{"formula": "diamond cubic Si", "sg": "Fd-3m", "case": "S on Si's site next to interstitial H, net spin 0 μB at charge +1 and 1 μB at charge 0", "xc": "r²SCAN", "remark": "depends on the cell's size; such values missed their lab check", "reorganization energy in charge state +1, from the optimized geometry of charge state 0 [eV]": 0.02, "Huang–Rhys factor for lattice relaxation after the charge-state change 0 → +1, evaluated in charge state +1": 0.82, "effective mode energy in charge state +1, one-dimensional +1/0 configuration coordinate [meV]": 29, "reorganization energy in charge state 0, from the optimized geometry of charge state +1 [eV]": 0.02, "Huang–Rhys factor for lattice relaxation after the charge-state change +1 → 0, evaluated in charge state 0": 0.76, "effective mode energy in charge state 0, one-dimensional +1/0 configuration coordinate [meV]": 27}
{"formula": "baddeleyite-type HfO2", "case": "substitutional As on the O site, at the O site with 4 Hf neighbors (average distance 2.20 Å), spin moment 0 μB in the +3 charge state and 1 μB in the +2 charge state, with the +2 charge state in a metastable structure", "xc": "HSE06", "remark": "it has rearranged away from the named sites; one charge is never the lowest (negative U); such values missed their lab check", "reorganization energy in charge state +3, from the optimized geometry of charge state +2 [eV]": 1.94, "Huang–Rhys factor for lattice relaxation after the charge-state change +2 → +3, evaluated in charge state +3": 48, "effective mode energy in charge state +3, one-dimensional +3/+2 configuration coordinate [meV]": 37, "reorganization energy in charge state +2, from the optimized geometry of charge state +3 [eV]": 1.50, "Huang–Rhys factor for lattice relaxation after the charge-state change +3 → +2, evaluated in charge state +2": 53, "effective mode energy in charge state +2, one-dimensional +3/+2 configuration coordinate [meV]": 24}
{"formula": "β-Si3N4", "case": "substitutional P on the N site, 3-fold Si-coordinated N site, mean distance 1.73 Å, total magnetic moment 0 μB for q = +2 and 1 μB for q = +1", "xc": "HISS", "remark": "one charge is never the lowest (negative U); such values missed their lab check", "reorganization energy in charge state +2, from the optimized geometry of charge state +1 [eV]": 1.88, "Huang–Rhys factor for lattice relaxation after the charge-state change +1 → +2, evaluated in charge state +2": 27, "effective mode energy in charge state +2, one-dimensional +2/+1 configuration coordinate [meV]": 66, "reorganization energy in charge state +1, from the optimized geometry of charge state +2 [eV]": 2.25, "Huang–Rhys factor for lattice relaxation after the charge-state change +2 → +1, evaluated in charge state +1": 69, "effective mode energy in charge state +1, one-dimensional +2/+1 configuration coordinate [meV]": 30}